{"compound": "Zr4Os2N", "space_group": "Fd-3m", "method": "r2SCAN", "formation enthalpy [eV atom⁻¹]": -0.92}
{"compound": "(112) Zr4CuGe surface", "space_group": "P4/mcc", "method": "r2SCAN", "WF [eV]": 3.54}
{"compound": "ZrP2O6F2", "space_group": "P-3m1", "method": "r²SCAN+D4", "shear modulus μ [GPa]": 29, "elastic modulus [GPa]": 70}
{"compound": "ZrAl4C4", "space_group": "P-3m1", "system": "isolated Cl impurity", "method": "r2SCAN", "E_sol(Cl_C) [eV]": -1.10, "enthalpy of solution of Cl substituting for C at the solubility limit [eV]": 1.15, "misfit volume of substitutional chlorine on the carbon sublattice [Å^3]": 10.7}
{"compound": "(311) KI surface", "space_group": "Fm-3m", "method": "r2SCAN", "surface energy [J m-2]": 0.21, "experiment": "KI (Fm-3m): surface energy = 0.139 J/m² ((001) face, extrapolated to 0 K, cleavage or contact angle)"}
{"compound": "NdNb2O6F", "space_group": "Imma", "method": "r²SCAN+rVV10", "V/N [Å^3/atom]": 14.2}
{"compound": "(001) Ta4Mo3Rh surface", "space_group": "Pmmm", "method": "RPBE", "energy of hydrogen adsorption with the revised Perdew–Burke–Ernzerhof (RPBE) functional [eV]": -0.773}
{"compound": "LiPr2Ir2", "space_group": "Immm", "system": "neutral praseodymium vacancy defect (VPr)", "method": "r2SCAN", "remark": "4f moments left out", "net magnetic moment of the vacancy supercell relative to the pristine supercell [Bohr magnetons]": 0.00}
{"compound": "Na2BaSi4", "space_group": "Ima2", "method": "HSE06", "calculated min. direct gap [eV]": 1.68, "calculated band gap with SOC [eV]": 1.55, "D_calc [g/cm^3]": 2.68, "signed distance to the hull of all other phases (positive above) [meV per atom]": -3}
{"compound": "LiVO3", "space_group": "P21/c", "method": "r²SCAN+rVV10", "magnetization M [Bohr magnetons per atom]": 0.00}
{"compound": "KPd4Sn2", "space_group": "I4/mcm", "method": "r2SCAN", "bulk modulus [GPa]": 97}
{"compound": "Sr3Zn4Ga4", "space_group": "Immm", "method": "r2SCAN", "shear modulus μ [GPa]": 31, "elastic modulus [GPa]": 76}